When TiSiO<sub>4</sub> (P2<sub>1</sub>, no. 4) is calculated with DFT (LDA) (remark: doubtful: it includes the strain energy of another functional's geometry), the formation energy is -3.2 eV/atom.

When ordered BeSe<sub>0.5</sub>S<sub>0.5</sub> (P-4m2, no. 115) is calculated with DFT-HSE06 (remark: doubtful: it includes the strain energy of another functional's geometry), the formation energy is -1.0 eV/atom.

When ordered In<sub>0.5</sub>Al<sub>1.5</sub>NP (P3m1, no. 156) is calculated with PET-MAD-S 1.6 (machine-learned potential), the formation energy is -0.6 eV/atom.

When VCuSn2 (P4/mmm) is calculated with DFT-PBEsol (remark: not the ground state; doubtful), the formation energy is 0.2 eV/atom.

When MgScPt4Ga2 (Amm2) is calculated with DFT-r2SCAN, the formation energy is -0.9 eV/atom.

When ScCd<sub>2</sub>CuTe<sub>4</sub> (Ama2, no. 40) is calculated with DFT-HSE06, the formation energy is -0.7 eV/atom.

When Ti8CoPd3 (P4/mmm) is calculated with DFT-PBEsol, the formation energy is -0.4 eV/atom.

When ordered Ge<sub>0.75</sub>Si<sub>0.25</sub>C (P-6m2, no. 187) is calculated with rev-vdW-DF2, the formation energy is 0.7 eV/atom.

When Cu2ZnZrSe4 (I-42m) is calculated with SCAN+rVV10 (remark: doubtful: it includes the strain energy of another functional's geometry), the formation energy is -0.7 eV/atom.

When ZrRhPdCu (Pmmm) is calculated with DFT-HSE06 (remark: doubtful: it includes the strain energy of another functional's geometry), the formation energy is -0.8 eV/atom.

When SnWS3Se (C2/m) is calculated with DFT (LDA) (remark: doubtful: it includes the strain energy of another functional's geometry), the formation energy is -0.4 eV/atom.

We ran RPA@PBEsol on PtCo<sub>2</sub>Mo (P4/mmm, no. 123) (remark: doubtful: it includes the strain energy of another functional's geometry) and found that its formation energy is 0.0 eV/atom.

We ran DFT-PBEsol on Pb<sub>3</sub>Hg<sub>2</sub>S<sub>4</sub>Se (I-4m2, no. 119) and found that its formation energy is -0.2 eV/atom.

When InGa7Se7S (P3m1) is calculated with rev-vdW-DF2, the formation energy is -0.6 eV/atom.

When Sr2Ag2SeTeF2 (Cmm2) is calculated with r²SCAN+D3(BJ)-ATM+SOC (remark: doubtful: it includes the strain energy of another functional's geometry), the formation energy is -2.2 eV/atom.

When Sn<sub>4</sub>Ni<sub>2</sub>Co (R-3m, no. 166) is calculated with DFT-r2SCAN, the formation energy is -0.1 eV/atom.

We ran DFT-r2SCAN on Mn<sub>6</sub>Si (R-3m, no. 166) (remark: doubtful) and found that its formation energy is -0.1 eV/atom.

We ran PET-MAD-S 1.6 (machine-learned potential) on Cu<sub>4</sub>RbFr<sub>3</sub> (Pmmm, no. 47) and found that its formation energy is 0.6 eV/atom.

When CuAuIn3 (P2/m) is calculated with DFT-PBEsol, the formation energy is -0.1 eV/atom.

When Ni<sub>3</sub>IrHf<sub>4</sub> (R-3m, no. 166) is calculated with DFT-r2SCAN, the formation energy is -0.6 eV/atom.

When L12 PtFe<sub>3</sub> (Pm-3m, no. 221) is calculated with DFT-r2SCAN (remark: doubtful: it includes the strain energy of another functional's geometry), the formation energy is -0.1 eV/atom.

We ran rVV10 on In5AlP4Sb2 (P3m1) and found that its formation energy is -0.2 eV/atom.

We ran PET-OMAD-S+D3(BJ) (machine-learned potential) on Sb<sub>2</sub>S<sub>2</sub>Se (R3m, no. 160) and found that its formation energy is -0.3 eV/atom.

When Cu5HF4 (R-3m) is calculated with vdW-DF (remark: doubtful: it includes the strain energy of another functional's geometry), the formation energy is -0.8 eV/atom.

When NiFe<sub>3</sub> (Cmmm, no. 65) is calculated with rMS-RPBEl (remark: doubtful: it includes the strain energy of another functional's geometry), the formation energy is 0.0 eV/atom.

We ran PET-MAD-S 1.6 (machine-learned potential) on W<sub>2</sub>SnSe<sub>4</sub>Te<sub>2</sub> (P3m1, no. 156) (remark: doubtful: it includes the strain energy of another functional's geometry) and found that its formation energy is -0.3 eV/atom.

We ran DFT-r2SCAN on Ca<sub>4</sub>O<sub>2</sub>TeSe (Amm2, no. 38) and found that its formation energy is -2.5 eV/atom.

We ran DFT-HSE06 on Ta<sub>3</sub>Si<sub>5</sub>C<sub>8</sub> (P3m1, no. 156) (remark: doubtful: it includes the strain energy of another functional's geometry) and found that its formation energy is 0.0 eV/atom.

When ordered Mg<sub>0.5</sub>Zn<sub>0.5</sub>Ag<sub>2</sub>SiS<sub>4</sub> (Amm2, no. 38) is calculated with DFT-HSE06 (remark: doubtful: it includes the strain energy of another functional's geometry), the formation energy is -0.7 eV/atom.

We ran SOGGA on Ni<sub>4</sub>NbZr<sub>2</sub>Si<sub>4</sub> (Imm2, no. 44) (remark: doubtful: it includes the strain energy of another functional's geometry) and found that its formation energy is -0.9 eV/atom.

We ran DFT-HSE06 on CaSr<sub>5</sub> (P4/mmm, no. 123) (remark: doubtful: it includes the strain energy of another functional's geometry) and found that its formation energy is 0.0 eV/atom.

When NiCoAl<sub>3</sub> (P3m1, no. 156) is calculated with rSCAN, the formation energy is -0.5 eV/atom.